Computed values

r2SCAN-D4//ωB97X-D3(BJ) predicts that the gas-phase dissociative ionization e⁻ + Ir(MeCp)2 → Ir(MeCp) + MeCp⁺ + 2 e⁻ (remark: not checked against measurements; a ground state's spin is unsure) has a 0 K thermochemical threshold energy of 12.29 eV.
PBE0-D3(BJ) predicts that the gas-phase reaction GaCl2Br → GaClBr + Cl has a R(Ga-Cl_LG) in the reactant, LG = leaving group of 2.106 Å, a total Wiberg-Mayer bond order to the dissociating ligand of 0.99, a relaxed force constant of the dissociating bond of 266 N/m, a sum of Bader atomic charges over the leaving ligand in the reactant of -0.54 e and a De to unrelaxed fragments of 400 kJ mol⁻¹.
B2GP-PLYP-D3(BJ)//ωB97X-D3(BJ) gives the gas-phase dissociative ionization e⁻ + SiH3(hmds) → SiH2(hmds) + H⁺ + 2 e⁻ (hmds: bis(trimethylsilyl)amido) (remark: not checked against measurements) a 0 K thermochemical threshold energy of 17.35 eV.
harmonic transition-state theory on rev-vdW-DF2 predicts that MoOCl4* + B* → MoOCl3* + BCl* over Mo(110) at an B precoverage of 23.2 per nm² (1.12 nm² surface supercell) (remark: this method missed its lab check on clean surfaces' barriers; the barrier may be too high, as the path starts above the reactants' lowest state; DFT didn't follow the whole path) has a log₁₀(k_−1/s⁻¹), reverse step, per site with θ = 1 for each reacting adsorbate, T = 300 °C of -11.4.
vdW-DF2 gives AlCl3 adsorbed on Cu(100), with half a layer of Cl in fourfold hollows (c(2×2)) (coverage 0.99 per nm², intact) (remark: may include a relaxation of the slab itself) a shortest adsorbate–surface Al–Cl distance of 2.52 Å.
RPBE//r2SCAN+rVV10 predicts that the reaction O-H* + SiMe3(NMe2) → O-SiMe3* + HNMe2 (first ligand exchange) on AlN(10-10) fully covered by OH on the top Al sites and H on the top N sites, one per site (surface cell area 0.93 nm²) (remark: r2SCAN+rVV10 missed its lab check on barriers) has an Ea from the adsorbed state of 1.23 eV, a transition-state energy relative to the separated reactants of 1.53 eV, a reverse reaction barrier relative to the adsorbed product state of 1.43 eV and an overall barrier height, largest energy difference between any state and a later, higher one, counting desorption of 1.53 eV.
rev-vdW-DF2 predicts that the band of the symmetric B-H stretch of BH2 bonded to two Ge (one mode per cell) at the reacting site after the step B2H6(g) → BH3* + BH3(g) (at the two atoms of one dimer (bare Ge and bare Ge)) on otherwise H-covered Si(001)-2×1, with its top layer of Ge (2.4 nm² cell) (remark: not checked against measurements; the product may have lower forms) has an integrated IR absorption intensity per cell, polarised along the surface normal of 21 km/mol.
r2SCAN+rVV10 predicts that a Si DB backed by three C atoms near the 4H-SiC(0001)/Al2O3 interface (0.8 Å into the 4H-SiC from interface 1, the Si face, (0001), of 4H-SiC against Al2O3, total charge 0, reaction: Si• + HF → Si-F + H) (remark: one path at one site in one model; not checked against measurements) has an IS energy referenced to the separated reactants, neutral dangling bond and gas-phase HF of -0.63 eV, an energy of the final state with respect to the neutral dangling bond plus free HF of -0.50 eV and a ΔE_rxn (separated reactants → separated products) of -0.83 eV.
r2SCAN ΔSCF on r2SCAN+rVV10 geometries predicts that a C atom (bonded to 2 O and C) of intact adsorbed acetic acid on clean Co(0001) (adsorbed at a surface density of 1.19 × 10¹⁴ per cm²) has a C 1s core-level binding energy relative to EF (calibrated against one experimental peak) of 287.45 eV.
RPBE at r2SCAN's lattice gives interstitial O next to interstitial O in beta-Ga2O3 [C2/m] (charge -2, Ci symmetry, local vibrational mode: the only one, mainly a stretch of O-O) (remark: its lab check passed, but had no case like this) a vibrational frequency in the harmonic approximation of 983 cm^-1.
HSE06 on r2SCAN+rVV10 geometries gives polar orthorhombic (Pca21) Hf0.5Zr0.5O2 with Al on 6.25% of the cation sites and compensating vacancies on 1.56% of the O sites ((001) film, +2% biaxial strain, one Hf15Zr15Al2O63 SQS, lowest-barrier unconstrained switching path found, 32 f.u.) a calculated Eg (at the transition state) of 5.03 eV.
r2SCAN ΔSCF on r2SCAN+rVV10 geometries predicts that a surface F atom (bonded to Al, and to Hf of the adsorbate; 0.2 Å below the adsorbate-free surface's top heavy atom) beside intact adsorbed HfCl4 on amorphous Al2O3 surface with F at an areal density of 7.2 atoms/nm² (adsorbed at a surface density of 0.90 × 10¹⁴ per cm²) (remark: its lab check passed, but had no case like this; one small patch, and a learned potential made the glass; the surface is metastable, as it has a lower form; at best metastable, as a reacted form is lower) has a F 1s core ionization energy (relative to the vacuum level of the surface with no adsorbate, calibrated using one experimental peak) of 692.62 eV.